According to PBEsol, tin cobalt zinc sulfide (Sn$_{2}$CoZnS$_{4}$) [P4/mmm, tetragonal] has an enthalpy of formation of -0.17 eV per atom.

According to PBE+D3(BJ), W3MoSSe7 [P3m1] has an enthalpy of formation of -0.63 eV per atom.

According to PBE, indium gallium aluminum antimonide (In$_{3}$GaAlSb$_{5}$) [Cm, monoclinic] has an enthalpy of formation of -0.13 eV per atom.

At the PBE level, intermetallic V$_{3}$Fe$_{8}$Al [P3m1, trigonal] shows an enthalpy of formation of -0.11 eV per atom.

According to PBE, copper zinc oxide (CuZn$_{5}$O$_{6}$) [P-4m2, tetragonal] has an enthalpy of formation of -1.24 eV per atom.

According to PBEsol, sodium indium aluminum chloride (Na$_{2}$InAlCl$_{6}$) [P4/mmm, tetragonal] has an enthalpy of formation of -1.24 eV per atom.

At the PBEsol level, TiGe3O8 [Cmmm] shows an enthalpy of formation of -2.10 eV per atom.

According to MACE-MPA-0 (machine-learned potential), intermetallic CoFeNi$_{2}$ [P4mm, tetragonal] has an enthalpy of formation of -0.02 eV per atom.

At the WC level, Zn$_{3}$SiSe [P3m1, trigonal] (remark: doubtful: it includes the strain energy of another functional's geometry) shows an enthalpy of formation of 0.05 eV per atom.

According to r2SCAN+rVV10, In2B3P5 [Imm2] (remark: doubtful: it includes the strain energy of another functional's geometry) has an enthalpy of formation of -0.11 eV per atom.

At the PBE level, indium gallium antimonide (InGa$_{4}$Sb$_{5}$) [Imm2, orthorhombic] shows an enthalpy of formation of -0.15 eV per atom.

According to PET-OMat-S (machine-learned potential), tungsten vanadium carbide (WVC$_{2}$) [P3m1, trigonal] has an enthalpy of formation of 0.26 eV per atom.